Task: estimate the TASK on r2SCAN geometries result for P-doped 4H-SiC (P6₃mc, 0.781% of Si sites substituted, 3.8×10²⁰ cm⁻³) (periodic neutral impurity centers of 3m symmetry, pseudo-cubic site with a first shell of 4 C, pristine r2SCAN lattice vectors, non-SOC calculation) (remark: the same calculation in HSE06 missed its lab check; another form is close in energy, and other methods may prefer it).
Answer: calculated change in the band gap (undoped host with as many electrons in jellium) -0.010 eV, optical effective mass (undoped host with as many electrons in jellium) 0.390 m_e and unscreened plasma energy (undoped host with as many electrons in jellium) 1.16 eV